Computed values

According to HSE, a substitutional lithium impurity at the indium site in ordered In0.75Al0.25As (space group P-43m) (an ordered alloy) has a maximum stable charge state of 0.00 e and a lowest stable charge state of -2 e.
At the r2SCAN with HSE06 band edges level, a substitutional rhodium impurity at the magnesium site in Al2MgO4 spinel (space group Fd-3m) (remark: a further charge may be stable) shows a maximum stable charge state of 3 e and a lowest stable charge state of -3 e.
At the HSE level, a substitutional gadolinium impurity at the tantalum site in ferroelectric TaLiO3 (space group R3c) (remark: a charge may not be stable) shows a maximum stable charge state of 4 e.
According to HSE, the sodium interstitial in Bi3SbTe6 (space group R-3m) (an ordered alloy) (remark: a lower state may be missing; this method missed its lab check) has a maximum stable charge state of 1 e and a lowest stable charge state of 0.00 e.